compound & symmetry & functional & result \\
\hline
cubic ScCo₃C & Pm3̄m & DFT-r2SCAN & single-axis rms displacement u_rms (Sc, 298 K) 0.071 angstrom; single-axis rms displacement u_rms (Co, 298 K) 0.072 angstrom; single-axis rms displacement u_rms (C, 298 K) 0.070 angstrom \\
monoclinic Ba₃SrCa₂Te₆ & C2/m & r²SCAN+rVV10 & single-axis rms displacement u_rms (Ba, 298 K) 0.110 angstrom; single-axis rms displacement u_rms (Sr, 298 K) 0.108 angstrom; single-axis rms displacement u_rms (Ca, 298 K) 0.117 angstrom; single-axis rms displacement u_rms (Te, 298 K) 0.108 angstrom \\
tetragonal TlSe & - & r²SCAN+rVV10 & single-axis rms displacement u_rms (Tl, 298 K) 0.193 angstrom; single-axis rms displacement u_rms (Se, 298 K) 0.156 angstrom \\
monoclinic TiF₄ & C2/c & r²SCAN+rVV10 & single-axis rms displacement u_rms (Ti, 298 K) 0.129 angstrom; single-axis rms displacement u_rms (F, 298 K) 0.152 angstrom \\
triclinic Cu₄NiSi₂S₇ & P1 & DFT-r2SCAN & single-axis rms displacement u_rms (Cu, 298 K) 0.116 angstrom; single-axis rms displacement u_rms (Ni, 298 K) 0.096 angstrom; single-axis rms displacement u_rms (Si, 298 K) 0.082 angstrom; single-axis rms displacement u_rms (S, 298 K) 0.087 angstrom \\
monoclinic PrRuSi₂ & P2₁/m & DFT-r2SCAN & single-axis rms displacement u_rms (Pr, 298 K) 0.071 angstrom; single-axis rms displacement u_rms (Ru, 298 K) 0.061 angstrom; single-axis rms displacement u_rms (Si, 298 K) 0.073 angstrom \\
MgFeRhO4 & P4122 & r²SCAN+U & single-axis rms displacement u_rms (Mg, 298 K) 0.070 angstrom; single-axis rms displacement u_rms (Fe, 298 K) 0.063 angstrom; single-axis rms displacement u_rms (Rh, 298 K) 0.052 angstrom; single-axis rms displacement u_rms (O, 298 K) 0.070 angstrom \\
cubic Cr₃RhN & Pm3̄m & DFT-r2SCAN & single-axis rms displacement u_rms (Cr, 298 K) 0.075 angstrom; single-axis rms displacement u_rms (Rh, 298 K) 0.074 angstrom; single-axis rms displacement u_rms (N, 298 K) 0.061 angstrom \\
monoclinic AlPSe & C2/m & r²SCAN+rVV10 & single-axis rms displacement u_rms (Al, 298 K) 0.123 angstrom; single-axis rms displacement u_rms (P, 298 K) 0.132 angstrom; single-axis rms displacement u_rms (Se, 298 K) 0.123 angstrom \\
orthorhombic Sr(OH)₂ & Pnma & DFT-r2SCAN & single-axis rms displacement u_rms (Sr, 298 K) 0.095 angstrom; single-axis rms displacement u_rms (O, 298 K) 0.113 angstrom; single-axis rms displacement u_rms (H, 298 K) 0.183 angstrom \\
orthorhombic Sr₂Sn & Pnma & DFT-r2SCAN & single-axis rms displacement u_rms (Sr, 298 K) 0.132 angstrom; single-axis rms displacement u_rms (Sn, 298 K) 0.121 angstrom \\
Be2Ge2AsP3 & C2 & DFT-r2SCAN & single-axis rms displacement u_rms (Be, 298 K) 0.087 angstrom; single-axis rms displacement u_rms (Ge, 298 K) 0.074 angstrom; single-axis rms displacement u_rms (As, 298 K) 0.074 angstrom; single-axis rms displacement u_rms (P, 298 K) 0.075 angstrom \\
monoclinic Li₃TaO₄ & P2/c & DFT-r2SCAN & single-axis rms displacement u_rms (Li, 298 K) 0.121 angstrom; single-axis rms displacement u_rms (Ta, 298 K) 0.063 angstrom; single-axis rms displacement u_rms (O, 298 K) 0.078 angstrom \\
rhombohedral Na₂MoBr₆ & R3̄ & r²SCAN+U+rVV10 & single-axis rms displacement u_rms (Na, 298 K) 0.200 angstrom; single-axis rms displacement u_rms (Mo, 298 K) 0.135 angstrom; single-axis rms displacement u_rms (Br, 298 K) 0.163 angstrom \\
Ba3Nb2VO9 & P-3m1 & r²SCAN+U & single-axis rms displacement u_rms (Ba, 298 K) 0.075 angstrom; single-axis rms displacement u_rms (Nb, 298 K) 0.054 angstrom; single-axis rms displacement u_rms (V, 298 K) 0.057 angstrom; single-axis rms displacement u_rms (O, 298 K) 0.079 angstrom \\
Fe3F8·2H2O & P-1 & r²SCAN+U & single-axis rms displacement u_rms (Fe, 298 K) 0.087 angstrom; single-axis rms displacement u_rms (O, 298 K) 0.144 angstrom; single-axis rms displacement u_rms (H, 298 K) 0.193 angstrom; single-axis rms displacement u_rms (F, 298 K) 0.124 angstrom \\
defect chalcopyrite MnGa₂Se₄ & - & DFT-r2SCAN & single-axis rms displacement u_rms (Mn, 298 K) 0.118 angstrom; single-axis rms displacement u_rms (Ga, 298 K) 0.106 angstrom; single-axis rms displacement u_rms (Se, 298 K) 0.107 angstrom \\
trigonal Sr₂H₃I & P3̄m1 & DFT-r2SCAN & single-axis rms displacement u_rms (Sr, 298 K) 0.108 angstrom; single-axis rms displacement u_rms (H, 298 K) 0.181 angstrom; single-axis rms displacement u_rms (I, 298 K) 0.117 angstrom \\
orthorhombic Ni₅Al₃ & Cmmm & DFT-r2SCAN & single-axis rms displacement u_rms (Ni, 298 K) 0.068 angstrom; single-axis rms displacement u_rms (Al, 298 K) 0.070 angstrom \\
RhSbO4 & I41md & DFT-r2SCAN & single-axis rms displacement u_rms (Rh, 298 K) 0.050 angstrom; single-axis rms displacement u_rms (Sb, 298 K) 0.052 angstrom; single-axis rms displacement u_rms (O, 298 K) 0.079 angstrom \\
In2TeO6 & Pnnm & DFT-r2SCAN & single-axis rms displacement u_rms (In, 298 K) 0.068 angstrom; single-axis rms displacement u_rms (Te, 298 K) 0.062 angstrom; single-axis rms displacement u_rms (O, 298 K) 0.083 angstrom \\
monoclinic Mo₃Al₈ & C2/m & DFT-r2SCAN & single-axis rms displacement u_rms (Mo, 298 K) 0.051 angstrom; single-axis rms displacement u_rms (Al, 298 K) 0.071 angstrom \\
rhombohedral BP & R3̄m & DFT-r2SCAN & single-axis rms displacement u_rms (B, 298 K) 0.061 angstrom; single-axis rms displacement u_rms (P, 298 K) 0.053 angstrom \\
monoclinic GaNbO₄ & C2/m & DFT-r2SCAN & single-axis rms displacement u_rms (Ga, 298 K) 0.067 angstrom; single-axis rms displacement u_rms (Nb, 298 K) 0.060 angstrom; single-axis rms displacement u_rms (O, 298 K) 0.084 angstrom \\
monoclinic Ba₂Cd(BO₃)₂ & C2/m & DFT-r2SCAN & single-axis rms displacement u_rms (Ba, 298 K) 0.090 angstrom; single-axis rms displacement u_rms (Cd, 298 K) 0.087 angstrom; single-axis rms displacement u_rms (B, 298 K) 0.083 angstrom; single-axis rms displacement u_rms (O, 298 K) 0.103 angstrom \\
hexagonal SrZnOTe & P6₃mc & DFT-r2SCAN & single-axis rms displacement u_rms (Sr, 298 K) 0.100 angstrom; single-axis rms displacement u_rms (Zn, 298 K) 0.110 angstrom; single-axis rms displacement u_rms (O, 298 K) 0.104 angstrom; single-axis rms displacement u_rms (Te, 298 K) 0.099 angstrom \\
monoclinic Li₆Gd(BO₃)₃ & P2₁/c & DFT-r2SCAN & single-axis rms displacement u_rms (Li, 298 K) 0.120 angstrom; single-axis rms displacement u_rms (Gd, 298 K) 0.070 angstrom; single-axis rms displacement u_rms (B, 298 K) 0.081 angstrom; single-axis rms displacement u_rms (O, 298 K) 0.097 angstrom \\
L12 ZrIr₃ & Pm3̄m & DFT-r2SCAN & single-axis rms displacement u_rms (Zr, 298 K) 0.054 angstrom; single-axis rms displacement u_rms (Ir, 298 K) 0.052 angstrom \\
monoclinic Li₂MnF₅ & C2/c & r²SCAN+U & single-axis rms displacement u_rms (Li, 298 K) 0.140 angstrom; single-axis rms displacement u_rms (Mn, 298 K) 0.087 angstrom; single-axis rms displacement u_rms (F, 298 K) 0.114 angstrom \\
tetragonal ZnInAlS₄ & I4̄ & DFT-r2SCAN & single-axis rms displacement u_rms (Zn, 298 K) 0.111 angstrom; single-axis rms displacement u_rms (In, 298 K) 0.104 angstrom; single-axis rms displacement u_rms (Al, 298 K) 0.100 angstrom; single-axis rms displacement u_rms (S, 298 K) 0.104 angstrom \\
MoNi4 & I4/m & DFT-r2SCAN & single-axis rms displacement u_rms (Mo, 298 K) 0.056 angstrom; single-axis rms displacement u_rms (Ni, 298 K) 0.064 angstrom \\
CsSr2Cl5 & Immm & r²SCAN+rVV10 & single-axis rms displacement u_rms (Cs, 298 K) 0.166 angstrom; single-axis rms displacement u_rms (Sr, 298 K) 0.117 angstrom; single-axis rms displacement u_rms (Cl, 298 K) 0.141 angstrom \\